| crystal | symmetry | functional | shortest distance between aluminum and a neighbouring atom [Å] |
|---|---|---|---|
| monoclinic AlTaO4 | No. 13 | DFT-PBE | 1.911 |